Calculated properties

In2O3 (space group Ia-3), bixbyite-type structure, in shear on (011) along [11-1], other stresses relaxed by r2SCAN meta-GGA -> true shear stress (at 1.4% shear strain) 0.89 GPa, true shear stress (at 3.5% shear strain) 2.23 GPa, true shear stress (at 7% shear strain) 4.42 GPa, true shear stress (at 10.5% shear strain) 6.53 GPa, true shear stress (at 14% shear strain) 8.53 GPa, true shear stress (at 17.5% shear strain) 10.3 GPa
amorphous In-Ga mixed oxide with a molar In-to-Ga ratio of 3:1, O atom (bonded to 2 In and 1 Ga; 2.57 Å from the defect) (the lower in coupling of 2 such) at interstitial H (charge +1; as a hydroxyl; nearest metals In at 2.7 Å, In at 2.7 Å, In at 2.8 Å, Ga at 3.1 Å and In at 3.5 Å) by LAK on r2SCAN geometries (remark: such values missed their lab check; a learned potential made the glass) -> quadrupole coupling C_Q of ¹⁷O 3.59 MHz